First-principles data

According to TASK, hexagonal NaCuS in P6₃/mmc, #194 has a calculated lowest direct bandgap of 1.670 eV.